First-principles data

ZrCp(NMe2)3 adsorbed on GaN(0001), with OH on three in four of the top Ga atoms and H2O on the rest, coverage 0.95 per nm², intact; rev-vdW-DF2//r2SCAN+rVV10 (remark: not checked against measurements; the slab has an unscreened polarization field; the surface is metastable, as it has a lower form); E$_{ads}$ (negative for stable adsorption) -0.69 eV
Mo(CH$_{2}$CHCHCH$_{2}$)$_{3}$ adsorbed on the Mo(110) surface precovered with 11.4 × 10^14 H atoms/cm², 1.75 nm² cell; optB88-vdW//rev-vdW-DF2 (remark: the same calculation in rev-vdW-DF2 missed its lab check on clean surfaces); adsorption energy (negative values indicate binding) -2.72 eV
Cl$_{2}$-adsorbed hydroxylated wurtzite ZnO(0001) slab with 5.6 bridging OH/nm², coverage 0.92 per nm², intact; HSE06-D3//r2SCAN+rVV10 (remark: not checked against measurements; partly dissociated, with a bond stretched by over 18%; the slab has an unscreened polarization field; at best metastable, as a reacted form is lower in r2SCAN+rVV10; a bond of the surface opens); E$_{ads}$ (negative for stable adsorption) -1.00 eV
atomic N adsorbed on fluorinated monoclinic ZrO2(001), with 7.5 bridging F per nm², coverage 0.93 per nm²; rev-vdW-DF2//r2SCAN+rVV10 (remark: not checked against measurements; a bond of the surface opens); E$_{ads}$ (negative for stable adsorption) -2.05 eV; adsorption energy using one-half the total energy of free N$_{2}$ as the zero 3.11 eV
SiH$_{3}$N(CH$_{3}$)$_{2}$* on CoSi$_{2}$(111) (Si-terminated) with 5.4 Co per nm² pre-adsorbed, 1.12 nm² cell; rev-vdW-DF2 (remark: this method missed its lab check on clean surfaces; an adsorbed state may be short-lived; it may split as it lands); adsorption energy (negative values indicate binding) -2.98 eV
Ta(CH$_{3}$)$_{3}$Cl$_{2}$* on TaSi$_{2}$(10$\bar{1}$2) (Si-terminated) with 13.8 H per nm² pre-adsorbed, 1.53 nm² cell; r2SCAN+rVV10//rev-vdW-DF2 (remark: the same calculation in rev-vdW-DF2 missed its lab check on clean surfaces); adsorption energy (negative values indicate binding) -0.62 eV
InMe3 adsorbed on hydroxylated α-Al2O3(1-102), with 4.1 terminal OH and 4.1 bridging OH per nm², coverage 0.82 per nm², intact; r2SCAN+rVV10 (remark: not checked against measurements); E$_{ads}$ (negative for stable adsorption) -1.38 eV
SiH$_{3}$(NiPr$_{2}$) adsorbed on germanium (100)-(2×1) with one OH and one H on every dimer, the OH groups lined up on the same side of the row, coverage 0.78 per nm², intact; RPBE-D3//r2SCAN+rVV10 (remark: not checked against measurements; at best metastable, as a reacted form is lower in r2SCAN+rVV10); E$_{ads}$ (negative for stable adsorption) -0.66 eV
MeCp-precovered Rh(111) (1.9 ligands/nm²) with adsorbed CH$_{3}$CH(CH$_{3}$)OH, 1.57 nm² cell; RPBE//rev-vdW-DF2 (remark: the same calculation in rev-vdW-DF2 missed its lab check on clean surfaces); adsorption energy (negative values indicate binding) 0.27 eV
NH$_{2}$ on β-Si$_{3}$N$_{4}$(0001) with 6.0 Cl and 6.0 NH per nm², coverage 0.67 per nm², intact; HSE06-D3//r2SCAN+rVV10 (remark: not checked against measurements; at best metastable, as a reacted form is lower in r2SCAN+rVV10); E$_{ads}$ (negative for stable adsorption) -0.12 eV
adsorbed MoBr$_{4}$ on the Si-terminated tetragonal-phase MoSi$_{2}$(112) slab with a preadsorbed N(CH$_{3}$)$_{2}$ coverage of 4.0 nm⁻², 1.24 nm² cell; optB88-vdW//rev-vdW-DF2 (remark: the same calculation in rev-vdW-DF2 missed its lab check on clean surfaces; an adsorbed state may be short-lived); adsorption energy (negative values indicate binding) -0.74 eV
Si$_{2}$H$_{6}$ adsorbed on the Cp-precovered, Co/Si-terminated CoSi(100) surface (1.9 Cp/nm²), 1.56 nm² cell; optB88-vdW//rev-vdW-DF2 (remark: the same calculation in rev-vdW-DF2 missed its lab check on clean surfaces; it may split as it lands); adsorption energy (negative values indicate binding) -2.15 eV
HCOOH adsorbed on Ir(211) with a precoverage of 9.1 CO nm⁻², 1.09 nm² cell; RPBE//rev-vdW-DF2 (remark: the same calculation in rev-vdW-DF2 missed its lab check on clean surfaces); adsorption energy (negative values indicate binding) 0.51 eV; change in adsorption energy relative to the clean surface (positive = weaker binding) 0.99 eV
atomic I adsorbed on Ru(0001) precovered with 5.9 C2H5 per nm², 1.02 nm² cell; rev-vdW-DF2 (remark: this method missed its lab check on clean surfaces); adsorption energy (negative values indicate binding) -2.92 eV; change in adsorption energy relative to the clean surface (positive = weaker binding) 0.79 eV
Si3H8 adsorbed on Si-terminated MnP-type RhSi(011) (axes b < a < c) precovered with 8.8 Cl per nm², 1.58 nm² cell; r2SCAN+rVV10//rev-vdW-DF2 (remark: the same calculation in rev-vdW-DF2 missed its lab check on clean surfaces); adsorption energy (negative values indicate binding) -0.83 eV
H2 adsorbed on Al-terminated γ-TiAl(110) precovered with 10.2 CH3 per nm², 1.37 nm² cell; optB88-vdW//rev-vdW-DF2 (remark: the same calculation in rev-vdW-DF2 missed its lab check on clean surfaces; the surface itself rearranges; the layer rearranges into a lower form than its reference; the layer has a lower arrangement that the search missed; may include a further rebuilding of the surface); adsorption energy (negative values indicate binding) -0.12 eV; change in adsorption energy relative to the clean surface (positive = weaker binding) -0.07 eV
AlHF$_{2}$ on Pt(111); RPBE//rev-vdW-DF2 (remark: the same calculation in rev-vdW-DF2 missed its lab check); adsorption energy (negative values indicate binding) -0.25 eV; formation energy relative to Al(s), HF(g) and H$_{2}$(g) -2.33 eV
CO adsorbed on fluorinated bixbyite Y2O3(111), with 9.3 F per nm², coverage 0.52 per nm², intact; ωB97M-V//r2SCAN+rVV10 (remark: not checked against measurements; one of several forms of this termination); E$_{ads}$ (negative for stable adsorption) -0.35 eV
MoO$_{2}$Cl$_{2}$ adsorbed on the clean Cu(110) surface, coverage 0.93 per nm², intact; r2SCAN+rVV10 (remark: this method missed its lab check; partly dissociated, with a bond stretched by over 18%; at best metastable, as a reacted form is lower in r2SCAN+rVV10); E$_{ads}$ (negative for stable adsorption) -2.90 eV
W(CO)$_{6}$/InP(110), clean surface, coverage 0.68 per nm², intact; ωB97M-V//r2SCAN+rVV10 (remark: the same calculation in r2SCAN+rVV10 missed its lab check); E$_{ads}$ (negative for stable adsorption) -0.73 eV
AlI adsorbed on Al/Cu-terminated θ-CuAl$_{2}$ (101) slab; RPBE//rev-vdW-DF2 (remark: the same calculation in rev-vdW-DF2 missed its lab check); adsorption energy (negative values indicate binding) -1.74 eV; formation energy relative to Al(s), HI(g) and H$_{2}$(g) -1.34 eV
bare GaP(110) with adsorbed ethanol, coverage 0.80 per nm², intact; ωB97M-V//r2SCAN+rVV10 (remark: the same calculation in r2SCAN+rVV10 missed its lab check); E$_{ads}$ (negative for stable adsorption) -1.21 eV
CH$_{2}$CCHCCH/NiAl(100) (Al-terminated); optB88-vdW//rev-vdW-DF2 (remark: the same calculation in rev-vdW-DF2 missed its lab check); adsorption energy (negative values indicate binding) -4.56 eV; ΔE$_{f}$ [CH$_{4}$(g)/H$_{2}$(g) reference] 4.68 eV
EtSH adsorbed on GaAs(100)-(2×2), ending in As dimers with one H each, coverage 0.78 per nm², intact; rev-vdW-DF2//r2SCAN+rVV10 (remark: not checked against measurements); E$_{ads}$ (negative for stable adsorption) -0.39 eV